{"formula": "ZrPtZnIn", "case": "(110) film, about 9 Å thick", "xc": "PBEsol", "remark": "doubtful", "electronic density of states near the Fermi level (within about 0.2 eV) [states/eV per atom]": 0.326}
{"formula": "ZnPt2SrGe(100) slab", "sg": "I-4m2", "case": "film thickness 4.3 Å", "xc": "PBEsol", "electronic density of states near the Fermi level (within about 0.2 eV) [states/eV per atom]": 0.480}
{"formula": "TiNb2Se6", "sg": "C2/m", "case": "sheet, 1-layer-thick film", "xc": "r2SCAN+rVV10", "electronic density of states near the Fermi level (within about 0.2 eV) [states/eV per atom]": 0.586}
{"formula": "Ta5WMo6", "sg": "Immm", "case": "(001) surface, 13.5 Å film", "xc": "r2SCAN", "electronic density of states near the Fermi level (within about 0.2 eV) [states/eV per atom]": 0.758}
{"formula": "Cu8Si", "sg": "I4/mmm", "xc": "PBEsol", "electronic density of states near the Fermi level (within about 0.2 eV) [states/eV per atom]": 0.291}
{"formula": "Rb2CrCl4", "sg": "I4/mmm", "case": "(100) surface, 9.9 Å film", "xc": "r2SCAN", "electronic density of states near the Fermi level (within about 0.2 eV) [states/eV per atom]": 0.131, "electron spin polarization in an energy window around E_F [%]": 100, "maximum site-projected spin moment [μ_B]": 3.696}
{"formula": "Ni2Zr2Sc(101) slab", "sg": "P4/mbm", "case": "film thickness 10.4 Å", "xc": "PBEsol", "electronic density of states near the Fermi level (within about 0.2 eV) [states/eV per atom]": 1.066}
{"formula": "Al3IrNb2(10-10) slab", "sg": "P6_3/mmc", "case": "film thickness 8.9 Å", "xc": "r2SCAN", "electronic density of states near the Fermi level (within about 0.2 eV) [states/eV per atom]": 0.459}